formula & functional & remark & result \\
\hline
a-Hf–Al–O (23.3 at.% Hf, 12 at.% Al and 64.7 at.% O) & r2SCAN & a learned potential made the glass & static relative permittivity εr 16.4 \\
amorphous Hf55Ta25Al20 oxide & r2SCAN & a learned potential made the glass & static relative permittivity εr 17.0 \\
a-B–Al–Si–P–O (15.6 at.% B, 10.4 at.% Al, 8.2 at.% Si, 3 at.% P and 62.8 at.% O) & r2SCAN with HSE06's shift & a learned potential made the glass & theoretical Tauc bandgap Eg 7.16 eV; refractive index at 633 nm 1.488 \\
amorphous Ta50Hf22Ti18Y10 oxide & r2SCAN with HSE06's shift & a learned potential made the glass & theoretical Tauc bandgap Eg 4.37 eV; refractive index at 633 nm 2.130 \\
amorphous In52Sn36Ge12 oxide & r2SCAN+rVV10 & a learned potential made the glass & mass per unit volume 6.536 g/cm^3; elastic modulus 112 GPa; avg. CN of cations 5.65; mean bond distance 2.090 Å; E_form -1.77 eV per atom \\
a-GeSbTe (atomic ratio Ge:Sb:Te = 45:18:37) & r2SCAN with HSE06's shift & a learned potential made the glass; this method failed a lab check: Tauc gap, between like materials & theoretical Tauc bandgap Eg 0.383 eV \\
a-In–Al–Si–O (23.2 at.% In, 13 at.% Al, 3.1 at.% Si and 60.6 at.% O) & r2SCAN with HSE06's shift & a learned potential made the glass & refractive index at 633 nm 1.918 \\
a-La–Al–Zr–Hf–O (27.2 at.% La, 5.8 at.% Al, 3.9 at.% Zr, 1.9 at.% Hf and 61.2 at.% O) & r2SCAN with HSE06's shift & a learned potential made the glass & theoretical Tauc bandgap Eg 5.24 eV; refractive index at 633 nm 2.039 \\
a-Ta–Y–O (23.8 at.% Ta, 6.7 at.% Y and 69.5 at.% O) & r2SCAN & a learned potential made the glass & static relative permittivity εr 20.2 \\
FeHfB metallic glass (atomic ratio Fe:Hf:B = 61:20:19) & r2SCAN & a learned potential made the glass & mass per unit volume 9.607 g/cm^3; mean bond distance 2.592 Å; E_form -0.0496 eV per atom \\
amorphous Ge50Sn6Te44 & r2SCAN with HSE06's shift & a learned potential made the glass; this method failed a lab check: Tauc gap, between like materials & theoretical Tauc bandgap Eg 0.247 eV \\
amorphous Sb$_9$Si$_6$S$_{85}$ & a learned potential & - & density (d) 2.358 g/cm^3; total atomic number density 35.59 atoms/nm³ \\
a-SbTe (atomic ratio Sb:Te = 48:52) & r2SCAN+rVV10 & a learned potential made the glass & mass per unit volume 5.862 g/cm^3; elastic modulus 21.2 GPa; mean coordination number ⟨r⟩ 2.75; E_form 0.0250 eV per atom \\
a-Zn–Sn–Ga–In–O (23.1 at.% Zn, 13 at.% Sn, 3.8 at.% Ga, 2.1 at.% In and 58 at.% O) & r2SCAN+rVV10 & a learned potential made the glass & mass per unit volume 6.082 g/cm^3; elastic modulus 106 GPa; avg. CN of cations 4.88; mean bond distance 2.022 Å; E_form -1.70 eV per atom \\
amorphous Ti67Ta14Al12Nb7 oxide & r2SCAN+rVV10 & a learned potential made the glass & mass per unit volume 4.713 g/cm^3; elastic modulus 127 GPa; avg. CN of cations 5.64; mean bond distance 1.944 Å; E_form -3.20 eV per atom \\
amorphous Si54Zn29Ge17 oxide & r2SCAN with HSE06's shift & a learned potential made the glass & theoretical Tauc bandgap Eg 4.63 eV; refractive index at 633 nm 1.582 \\
a-Si–Y–O–N (22.9 at.% Si, 14.6 at.% Y, 51.8 at.% O and 10.6 at.% N) & r2SCAN with HSE06's shift & a learned potential made the glass & theoretical Tauc bandgap Eg 5.06 eV; refractive index at 633 nm 1.794 \\
a-In–Ga–Zn–O (18.8 at.% In, 13.8 at.% Ga, 9.2 at.% Zn and 58.2 at.% O) & r2SCAN+rVV10 & a learned potential made the glass & mass per unit volume 6.029 g/cm^3; elastic modulus 93.6 GPa; avg. CN of cations 4.83; mean bond distance 2.034 Å; E_form -1.80 eV per atom \\
a-SiN:H (54 at.% Si, 40 at.% N and 6 at.% H, density 2.490 g/cm³) & r2SCAN+rVV10 & a learned potential made the glass & elastic modulus 166 GPa; mean bond distance 1.925 Å; E_form -0.637 eV per atom; pressure -4.4 GPa \\
a-Si–B–O–N (21 at.% Si, 17.9 at.% B, 45.9 at.% O and 15.3 at.% N) & r2SCAN+rVV10 & a learned potential made the glass & mass per unit volume 2.169 g/cm^3; elastic modulus 68.7 GPa; avg. CN of cations 3.49; mean bond distance 1.555 Å; E_form -2.25 eV per atom \\
a-Zr–Lu–O (31.4 at.% Zr, 2.4 at.% Lu and 66.3 at.% O) & r2SCAN+rVV10 & a learned potential made the glass & mass per unit volume 5.843 g/cm^3; elastic modulus 133 GPa; avg. CN of cations 6.59; mean bond distance 2.145 Å; E_form -3.67 eV per atom \\
amorphous As30Ge6Se47Te17 & r2SCAN+rVV10 & a learned potential made the glass & mass per unit volume 4.667 g/cm^3; elastic modulus 14.4 GPa; mean coordination number ⟨r⟩ 2.44; mean bond distance 2.479 Å; E_form -0.0297 eV per atom \\
a-Al–Sr–O–N (41.9 at.% Al, 2.2 at.% Sr, 37.4 at.% O and 18.4 at.% N) & r2SCAN & a learned potential made the glass & static relative permittivity εr 8.83 \\
a-SbTeS (atomic ratio Sb:Te:S = 5:64:31) & r2SCAN with HSE06's shift & a learned potential made the glass & refractive index at 1550 nm 4.379 \\
a-Nb–Ga–Ti–O (23.5 at.% Nb, 4.5 at.% Ga, 2.1 at.% Ti and 69.8 at.% O) & r2SCAN+rVV10 & a learned potential made the glass & mass per unit volume 4.341 g/cm^3; elastic modulus 79.0 GPa; avg. CN of cations 5.41; mean bond distance 1.949 Å; E_form -2.77 eV per atom \\
a-Hf–Ti–La–O (21 at.% Hf, 7.2 at.% Ti, 6.2 at.% La and 65.6 at.% O) & r2SCAN & a learned potential made the glass & static relative permittivity εr 21.7 \\
a-Si–Y–O–N (28.8 at.% Si, 11.2 at.% Y, 31.2 at.% O and 28.8 at.% N) & r2SCAN & a learned potential made the glass & static relative permittivity εr 10.5 \\
a-Al–Si–Zr–O (18.2 at.% Al, 12.7 at.% Si, 5.5 at.% Zr and 63.6 at.% O) & r2SCAN & a learned potential made the glass & static relative permittivity εr 7.77 \\
amorphous Si93Al7 oxynitride with 91% N & r2SCAN with HSE06's shift & a learned potential made the glass & theoretical Tauc bandgap Eg 4.73 eV; refractive index at 633 nm 1.997 \\
amorphous As33Ge29Se38 & r2SCAN+rVV10 & a learned potential made the glass & mass per unit volume 4.640 g/cm^3; elastic modulus 27.1 GPa; mean coordination number ⟨r⟩ 2.90; mean bond distance 2.445 Å; E_form -0.0555 eV per atom \\
a-In–Sn–Zn–Al–O (14.6 at.% In, 10.3 at.% Sn, 7.5 at.% Zn, 7.1 at.% Al and 60.6 at.% O) & r2SCAN with HSE06's shift & a learned potential made the glass & refractive index at 633 nm 2.031 \\
FeCoAlB metallic glass (atomic ratio Fe:Co:Al:B = 55:13:12:20) & r2SCAN & a learned potential made the glass & mass per unit volume 6.794 g/cm^3; mean coordination number ⟨r⟩ 12.2; mean bond distance 2.477 Å; E_form -0.0374 eV per atom \\